SnSe in P63mc / LDA (remark: without LO-TO splitting) / ω_max(Γ): 209 1/cm
Mg2BeS3 in Cc, +4.5% shear strain between [010] and [001] / PBEsol0 / theoretical band-gap energy: 4.88 eV